DFT results

Formula, Space group, System, Functional, Remark, Result
amorphous-phase Ga2O3, -, "O atom (bonded to 3 Ga; 2.57 Å from the defect) at interstitial H (charge +1; as a hydroxyl; nearest metals Ga at 2.4 Å, Ga at 2.5 Å, Ga at 2.6 Å, Ga at 2.6 Å and Ga at 2.7 Å)", r²SCAN, "not checked against measurements; a learned potential made the glass; without the cell's charged background, about 0.2 eV higher per unit of positive charge; with the core hole its sign may differ", initial-state O 1s core-level binding energy shift relative to the O average in the defect-free film 0.43 eV; initial-state O 1s core-level shift (CLS) from the same atom's binding energy in the pristine structure 0.16 eV
"wurtzite AlN with Y on 8.33% of the cation sites, with the dopants filling adjacent basal planes in turn", -, "stress-free, Al44Y4N48 cell", DFT-LDA, the same calculation in r2SCAN+rVV10 missed its lab check, k_t² 9.0 %
gas-phase reaction NbHF4 → NbF4 + H, -, -, a collision-limit estimate on r2SCAN-D4//PBE0-D3(BJ), not checked against measurements, "log10(k∞,max/s⁻¹) at 200 °C -9.6; log10(k∞,max/s⁻¹) at 300 °C -5.0; log10(k∞,max/s⁻¹) at 400 °C -1.8"
methylated a-SiO2 (SiOCH model) with 2.8 Si-CH3 and 1.4 OH per nm², -, "reaction Hhfac → hfac* + H* (by O-H scission, opening one of the surface's Si-O bonds; Hhfac = hexafluoroacetylacetone (enol)), in-plane cell area 1.45 nm²", r2SCAN+rVV10, one patch of a glass that a learned potential made; the slab may have a lower form, dTS(H–O) of the bond formed in the reaction 1.08 Å; dTS(O–Si) of the bond formed in the reaction 2.03 Å; O–H separation at the saddle point for the bond that breaks 1.43 Å; O–Si separation at the saddle point for the bond that breaks 1.79 Å; lower bound on ν_imag of the transition state 70 cm⁻¹
gaseous AlHCl⁺, -, "singlet, cation of: chlorohydridoaluminium", ωB97X-D3(BJ), -, Hirshfeld charge on Al 1.01 e; Hirshfeld charge on H -0.02 e; Hirshfeld charge on Cl 0.00 e
a single Rh adatom on Rh(111) with Pt in a quarter of its top layer, -, -, RPBE, the same calculation in r2SCAN+rVV10 missed its lab check on metal adatoms; functionals disagree on its spin; the added element's arrangement is assumed, energy of adsorption from the free atom (negative for stable adsorption) -3.562 eV
Nb–ring bond cleavage on Si-terminated NbSi2(10-12) (Nb(cyclo[CCHCHCHCH])* → Nb* + cyclo[CCHCHCHCH]*), -, -, harmonic transition-state theory on rev-vdW-DF2, this method missed its lab check on barriers; the surface itself rearranges; a much lower path may exist; DFT didn't follow the whole path; the saddle is mainly another motion than the bond's breaking, "decadic logarithm of the forward rate coefficient in s⁻¹ at 200 °C -15.9; decadic logarithm of the forward rate coefficient in s⁻¹ at 300 °C -10.8; decadic logarithm of the forward rate coefficient in s⁻¹ at 400 °C -7.2; log10 of the reverse rate constant in s⁻¹ at 300 °C, per site at unit coverages 2.4"
a-In-Ga-O (cation ratio In:Ga = 1:2), -, "In atom (bonded to 5 O; 3.81 Å from the defect) at an O vacancy (charge +2; the missing O was bonded to 4 In; nearest metals In at 2.0 Å, In at 2.2 Å, In at 2.5 Å, Ga at 3.2 Å and In at 3.5 Å)", r²SCAN, "not checked against measurements; a learned potential made the glass; includes a lasting rearrangement of the glass; without the cell's charged background, about 0.2 eV higher per unit of positive charge; with the core hole its sign may differ", initial-state In 1s core-level binding energy shift relative to the In average in the defect-free film -0.04 eV; initial-state In 1s core-level shift (CLS) from the same atom's binding energy in the pristine structure -0.03 eV
5-layer stack of BN in Ab Bc Ab Ba Cb stacking, -, "site order: bottom to top, uppercase = anion", HSE06 on r2SCAN+rVV10 geometries, not checked against measurements, "EC(M) − E_vac,top -1.130 eV; layer-resolved CBM weight (layer 1, numbered bottom to top) 3 %; layer-resolved CBM weight (layer 2, numbered bottom to top) 25 %; layer-resolved CBM weight (layer 3, numbered bottom to top) 37 %; layer-resolved CBM weight (layer 4, numbered bottom to top) 27 %; layer-resolved CBM weight (layer 5, numbered bottom to top) 8 %"
a 3-atom Mo cluster on bare bixbyite In2O3(111), -, "lowest form found, including any reaction with the surface", r2SCAN+rVV10, "this method missed its lab check; it reacts with the surface, and a lower structure may well be missing", "energy per atom to break the cluster up completely into isolated adatoms on the surface 0.40 eV; E_f/atom, referenced to the bulk metal 1.35 eV; cohesive energy per atom of the adsorbed cluster, including its bonding to the surface, vs. free atoms (positive = bound) 4.64 eV"
gas-phase dissociative electron attachment e⁻ + VO(OiPr)3 → VO(OiPr)2⁻ + OiPr, -, -, r2SCAN-D4//ωB97X-D3(BJ), not checked against measurements, 0 K thermochemical limit for the reaction 2.96 eV
monoclinic zirconium oxide, -, "interstitial titanium atom (Ti(i)), at the global minimum of its migration energy profile", GGA-PBEsol, a rival form or path lies close; not checked against measurements, "lowest of the three principal elastic dipole components, charge +4, Fermi level pinned to the VBM (positive = lattice dilation) 1.7 eV; middle principal elastic dipole moment at charge +4, Fermi level at VBM (sign convention: positive expands the crystal) 13.1 eV; largest principal value of the elastic dipole tensor in charge state +4 with the Fermi level at the VBM (positive for lattice expansion) 26.3 eV"
amorphous La2Si2O7 with one added Al atom, -, "charge state +2, averaged over the lowest-energy site in each cell", r²SCAN, a learned potential made the glass; charge or spin leaves the guest in some cells, Al Bader charge 2.25 e; total magnetic moment 1 μB
Zr5GaSn3, P63/mcm, relaxed using the r2SCAN functional, PBEsol + Boltzmann transport with a constant mean free path, the same calculation in r2SCAN missed its lab check; the mean Hall coefficient's sign depends on the scattering that is assumed; may not be converged; so anisotropic that a polycrystal's value can lie far from the mean, apparent carrier concentration from the magnitude of the mean Hall coefficient at 295 K 5.81 ×10²² cm⁻³; Hall mobility at 295 K normalized to a 1 nm mean free path 0.488 cm²/(V s)
"(La, Si)-codoped Hf0.5Zr0.5O2 in the antipolar Pbca structure (12.5% and 6.25% cation substitution, respectively, with compensating vacancies at 3.12% of O sites)", -, "cell and ions relaxed to zero stress, single Hf13Zr13La4Si2O62 SQS cell", r2SCAN+rVV10, not checked against measurements, short lattice constant of the pseudocubic cell 5.071 Å; intermediate axis length of the pseudocubic unit cell 5.145 Å; longest pseudocubic lattice parameter 5.297 Å
Mo2CoB2, Immm, "J ⟂ [11-1] within the (101) surface plane, single crystal, Fuchs-Sondheimer-type diffuse surfaces with p = 0", r2SCAN + a Boltzmann size-effect model, not checked against measurements; its bulk resistivity comes from a calculation that missed its lab check, "295 K resistivity of a square nanowire, 5 nm × 5 nm cross-section 37.2 micro-ohm cm; 295 K resistivity of a square nanowire, 10 nm × 10 nm cross-section 27.3 micro-ohm cm; 295 K resistivity of a square nanowire, 20 nm × 20 nm cross-section 22.6 micro-ohm cm"
the gas-phase reaction Zr(NHiPr)(NMe2)3 → Zr(NH2)(NMe2)3 + propene, -, -, PBE0-D3(BJ), not checked against measurements, "molar enthalpy of reaction, Δ_rH_m, at 298 K 80.6 kJ mol⁻¹; reaction entropy ΔSr (298 K, 1 bar) 199 J/(mol K)"
c-elemental silicon, -, "substitutional iron (Fe(Si)), charge +1, spin 3/2, about Cs symmetry, nucleus: Si with 4 Si at 2.32 to 2.36 Å, 3.95 Å from the atom with the most spin, mean of 2 alike", PBEsol on HSE06 geometries, not fully relaxed; another electronic state than HSE06's; may be spin-contaminated; not a gapped ground state in this method; sensitive to the k-mesh, atomic spin population (Voronoi partitioning) 0.028 electrons
the reaction SiH2F2* → SiHF2* + H* on Si-terminated MnP-type RhSi(011) (axes b < a < c), -, -, rev-vdW-DF2, "the barrier may be too low, as DFT didn't follow the whole path", "breaking Si-H bond distance at the TS 2.06 Å; abs(ν_imag) at the TS, rigid slab 96 cm⁻¹; net Bader charge of the adsorbate at the transition state 0.03 e; ZPE correction to the forward barrier -0.04 eV"
first intermediate in the aqueous cleavage of the Ge-Ge bond of Ge(GeH3)(OH)2-GeH3 (a cluster model of germanium) by HF with HCl, -, "3 further explicit waters, etchant at 1 mol/L, its parts already together, associative path; at this point: adduct", ωB97M-V/SMD//B3LYP-D4, -, Wiberg bond index of the Ge–Ge bond to the leaving group 0.94; charge of the central Ge in Knizia's intrinsic atomic orbital scheme 0.90 e; intrinsic atomic orbital (IAO) charge of the departing germanium 0.33 e; Wiberg bond order of the new Ge–F bond 0.51
an isolated pair of neutral Zr and Te atoms, -, "lowest electronic state found, spin-unrestricted", scalar-relativistic CCSD(T), unlike r2SCAN's, 2M_S at R = 1.6 Å 2; 2M_S at R = 1.8 Å 0.00; 2M_S at R = 2 Å 0.00; 2M_S at R = 2.2 Å 0.00; 2M_S at R = 2.4 Å 0.00
the gas-phase reaction PtI2 → PtI + I, -, -, CCSD(T)//PBE0-D3(BJ), not checked against measurements; a large T1 diagnostic; the program warned about an electronic state; spin-orbit coupling is treated only roughly, 298 K enthalpy of reaction 221.3 kJ mol⁻¹
wurtzite GaN with Ca on 8.33% of the cation sites and Ta on 4.17% of the cation sites, -, "stress-free, one quasi-random Ga42Ca4Ta2N48 cell", r²SCAN, not checked against measurements, piezoelectrically stiffened longitudinal sound velocity along the c axis 7.31 km/s
O-site vacancy in 2:1 In:Ga amorphous oxide (cation atomic ratio), -, realization no. 7 of the 180-atom cell, HSE06 (relaxed in HSE06) + transition-state theory with r2SCAN prefactors, a learned potential made the glass; not checked against measurements; corrected for the glass's own relaxation, "Ea from an Arrhenius fit of the defect diffusivity over 100–400 °C, charge state +2 1.28 eV; Arrhenius pre-exponential of the diffusivity as log10(D0 in cm²/s), q = +2, T = 100–400 °C -1.4"